We ran DFT-PBE on PtGe (platinum monogermanide) (P63/mmc) and found that its density of states within about 0.2 eV of the Fermi level is 0.469 states/eV per atom and its mean Fermi velocity is 7.310 10⁵ m/s. When ZrS2 (zirconium(IV) sulfide) (Pca21) (uniaxial [100] strain of -1.5%) is calculated with PET-OMAD-S (machine-learned potential), the energy relative to the unstrained cell is 1.868 meV/atom and the uniaxial stress, positive in tension is -2.034 GPa. We ran MACE-MPA-0 (machine-learned potential) on NiCo3Ru4 (P4/mmm) and found that its energy of formation is 0.32 eV/atom. We ran r2SCAN+D3(BJ) on 2H-aluminium phosphide and found that its calculated smallest direct gap is 2.958 eV. As measured, AlP (zincblende, F-43m) has a smallest direct gap of 3.62 eV (298 K). When AlFe3Si (Pm-3m) is calculated with PET-OMat-S (machine-learned potential) (remark: without LO-TO splitting), the top optical phonon is 623 cm-1. When Pb2FeTaO6 (lead iron tantalate) (Fm-3m) (uniaxial [111] strain of +1%) is calculated with DFT-PBEsol (remark: not the ground state; doubtful: the cells may be in different spin or electronic states, so their differences needn't come from the stated change), the energy relative to the unstrained cell is -7.252 meV/atom. When a sheet of InSb3Se4Te2 (same cell size and shape as BiSb3Se4Te2) is calculated with DFT-PBE (remark: doubtful), the electron affinity is 4.85 eV. We ran DFT-r2SCAN on TaZrTi2Si4 (Pm) (remark: doubtful: it includes the strain energy of another functional's geometry) and found that its energy of formation is -0.74 eV/atom. We ran HSE03 on YCl3 (yttrium(III) chloride) (P63/m) and found that its calculated band gap is 5.12 eV. We ran DFT-PBE on TlZnScC2 (P-4m2) (remark: doubtful) and found that its density of states within about 0.2 eV of the Fermi level is 0.164 states/eV per atom. We ran DFT-PBEsol on matlockite-type BaFI (P4/nmm) (+1.6% uniaxial strain along [100], other dimensions held) and found that its mean electron mass is 0.47 m_e. When Sn2Si2CGe3 (R3m) (under an applied pressure of 3 GPa) is calculated with DFT-r2SCAN, the lattice constant a is 3.889 Å, the lattice constant c is 38.86 Å, the density is 5.123 g/cm³, the mean distance to the nearest neighbour is 2.345 Å, the shortest distance from Sn to its first shell of neighbours is 2.186 Å and the longest distance from Sn to its first shell of neighbours is 2.557 Å.